Computed values

[rev-vdW-DF2] reaction HMe-amd* → Me-amd* + H* on Ru/Si-terminated CsCl-type RuSi(110), HMe-amd: N,N'-dimethylacetamidine, Me-amd: N,N'-dimethylacetamidinate: nitrogen-hydrogen distance in the activated complex (bond being broken) = 1.40 Å, imaginary frequency of the transition state (magnitude, rigid slab) = 1169 cm^-1, net QTAIM charge on the adsorbate in the transition state = -0.43 e, change in forward activation energy on including zero-point energy = -0.17 eV
[r²SCAN+rVV10] clean Co(0001) surface, reaction Mo(MeCp)(CO)2(NO) → Mo(MeCp)(CO)2* + NO* (Mo(MeCp)(CO)2(NO) = dicarbonyl(methylcyclopentadienyl)(nitrosyl)molybdenum), cell footprint 0.84 nm² (remark: other bonds change too): d_TS(Mo–N) of the bond cleaved in the reaction = 2.81 Å, lower bound on the saddle-point imaginary frequency = 65 cm^-1
[ωB97M-V//ωB97X-D3(BJ)] the gas-phase dissociation Ta(O)Me2⁺ → Ta(O)Me + CH3⁺ (remark: not checked against measurements; spin-contaminated): fragmentation energy at 0 K = 5.77 eV
[HSE06-D3(BJ)//r²SCAN+rVV10] Cu2O(100) with 5.6 bridging OH per nm² (a model of copper's native oxide), carrying the product of Mo(CO)6 → Mo(CO)5* + CO, reaction Mo(CO)5* + H2 → Mo(CO)5(H2) (which leaves the surface), cell footprint 1.43 nm² (remark: not checked against measurements): E_a from the adsorbed state = 0.82 eV, transition-state energy referenced to the reactants at infinite separation = 0.71 eV, E(adsorbed products) − E(separated reactants) = 0.36 eV
[r²SCAN+rVV10] fluorinated β-Ga2O3(010), with 2.9 terminal F and 8.7 bridging F per nm², etch step *GaF2 + HCl(g) → *GaF2-Cl + H (on 1 F) (HCl splitting its H-Cl bond), at a site with one Ga that starts bonded to F at 1.75, F at 1.99, O at 1.87, O at 1.87 and O at 2.05 Å, 1.37 nm² cell (remark: the path only exchanges a proton, and ends with the molecule whole; the surface is metastable, as it has a lower form): r(Ga–Cl) (newly formed bond, product) = 2.21 Å
[HSE06 ΔSCF on r²SCAN+rVV10 geometries] bare (10-10) face of AlN, surface Al atom (bonded to 3 N, and to Cl of the adsorbate; level with the adsorbate-free surface's top heavy atom; Al-N 1.78 to 1.90 Å, Al-adsorbate Cl 2.35 Å; one of 2 alike) beside intact adsorbed ZrCl4, adsorbate coverage of 1.08 per nm² (remark: its lab check passed, but had no case like this; its calibration, in a metal, may not carry over): E_B(Al 2p3/2) (adsorbate-free surface E_vac = 0, calibrated to one experimental line) = 77.97 eV
[DFT (r2SCAN)] amorphous oxide of In and Ga in the atomic ratio 3:1, O atom (bonded to 1 In and 2 Ga; to 2 In and 1 Ga without the defect; 2.91 Å from the defect) at an O vacancy holding one H (charge -1; as H on metal; the missing O was bonded to 3 In and 1 Ga; nearest metals In at 2.1 Å, Ga at 2.2 Å, In at 2.5 Å, In at 2.7 Å and In at 3.7 Å) (remark: not checked against measurements; a learned potential made the glass; it may ionize in a larger cell; metals trap two of the electrons, and in HSE06 such forms are almost never as stable as charge +1; without the cell's charged background, about 0.2 eV higher per unit of positive charge; with the core hole its sign may differ): initial-state O 1s binding energy relative to the average for oxygen in the defect-free film = 0.37 eV, initial-state O 1s core-level binding energy shift relative to the same atom in the defect-free structure = 0.43 eV
[r²SCAN+rVV10] C-substituted Pca2₁ ZrO2, 3.12% of cation sites, zero stress, one Zr31CO64 special quasirandom structure (SQS): effective coordination number around C = 3.0, mean bond length at C sites = 1.288 Å, effective coordination number around Zr = 6.7, mean bond length at Zr sites = 2.143 Å, effective coordination number around O = 3.2, mean bond length at O sites = 2.100 Å
[B2GP-PLYP-D3(BJ)//ωB97X-D3(BJ)] gas-phase ion-pair formation e⁻ + HfF4(thf) → HfF3(thf)⁺ + F⁻ + e⁻, thf: tetrahydrofuran (remark: not checked against measurements): thermochemical onset at 0 K = 8.96 eV
[DFT (LDA)] rutile TiO2 with 1 Ti replaced by Zr in a supercell of 8 formula units, (110) film at +2% biaxial strain, space group Cm, the ideal rutile cell's axes a ≤ b, single domain at 0 K and fixed strain (remark: the same calculation in r2SCAN+rVV10 missed its lab check; functionals disagree on how polar it is; for one orientation of the dopants; the cell is polar, so this may be a frozen ferroelectric's response; its symmetry isn't settled; undoped rutile TiO2 comes out much too soft): minimum eigenvalue of the total (electronic + ionic) dielectric tensor = 89.4, second-largest eigenvalue of the total (electronic + ionic) dielectric tensor = 252, static dielectric constant κ along the highest-permittivity principal axis = 2870
[transition-state theory on optB88-vdW//r²SCAN+rVV10 (no better than guessing on published processes)] bare Cu(111) vs. a-HfO2 (6.7 OH/nm²), initial uptake of trichloro(cyclopentadienyl)hafnium with no inhibitor, partial pressure of the precursor: 10 Pa (remark: r2SCAN+rVV10 missed its lab check on sticking probabilities; first steps on ideal surfaces, not a film's selectivity; one patch of a glass that a learned potential made; the limits are for a further step that takes 1 s or no time; this approach missed its lab check on selectivity; uptake on HfO2 may be too high): lower limit of log10 r_uptake(Cu(111)) − log10 r_uptake(HfO2) at 150 °C = -8.9, lower limit of log10 r_uptake(Cu(111)) − log10 r_uptake(HfO2) at 250 °C = -10.6, lower limit of log10 r_uptake(Cu(111)) − log10 r_uptake(HfO2) at 350 °C = -11.7, upper bound of log_10(r_Cu(111)/r_HfO2), r = uptake rate, at 150 °C = 0.0, upper bound of log_10(r_Cu(111)/r_HfO2), r = uptake rate, at 250 °C = -0.3, upper bound of log_10(r_Cu(111)/r_HfO2), r = uptake rate, at 350 °C = -0.8
[ωB97X-D3(BJ)] homogeneous gas-phase silylation step Ga(C2H5)3 + SiH4 → Ga(C2H5)2(SiH3) + C2H6: distance between the Ga and C atoms of the reacting bond in the first reactant = 1.98 Å, Mayer bond order (MBO) of the reactive Ga–C bond in the first reactant = 1.01, net charge on the Ga atom in reactant 1 by Hirshfeld partitioning = 0.50 e, second reactant's reacting H–Si bond length = 1.48 Å, Mayer bond order of the reacting H-Si bond in the second reactant = 0.96
[transition-state theory on optB88-vdW//r²SCAN+rVV10 (no better than guessing on published processes)] bare Mo(110) vs. a-SiO2 (4.1 OH/nm²), initial uptake of MoCl5 after the inhibitor trichloro(propyl)silane (100 Pa; a full layer wherever it stays), partial pressure of the precursor: 10 Pa (remark: r2SCAN+rVV10 missed its lab check on sticking probabilities; first steps on ideal surfaces, not a film's selectivity; one patch of a glass that a learned potential made; the slab has a lower form; this approach missed its lab check on selectivity; uptake on Mo(110) is rough; uptake on SiO2 may be too low): log10 of the relative uptake rate on Mo(110) versus SiO2 at 400 °C = -2.5
[HSE06 ΔSCF on r²SCAN geometries] C [Fd-3m], In on C's site, charge -1, atom: C with 3 C at 1.49 Å and 1 In at 1.90 Å, 1.9 Å from the defect (remark: such values missed their lab check): C 1s core-level shift relative to the perfect crystal = -3.11 eV
[LAK on r²SCAN geometries] amorphous InGaZnO4, In atom (bonded to 5 O; 2.57 Å from the defect) at interstitial H (charge +1; as a hydroxyl; nearest metals In at 2.6 Å, Ga at 2.7 Å, Zn at 2.7 Å, Zn at 2.8 Å and Ga at 3.0 Å) (remark: such values missed their lab check, which had only other elements; a learned potential made the glass): C_Q (e²qQ/h) of ¹¹⁵In = -234 MHz
[r²SCAN (VASP)] Si [#227], interstitial hydrogen at a coherent (111) twin boundary, in the q = +1 charge state: Bader charge on H at the most stable fault site = -0.7 e, minimum H–Si separation for the most stable site within the fault = 1.591 Å, Bader charge of H far from the fault = -0.7 e, minimum H–Si distance far from the fault plane = 1.586 Å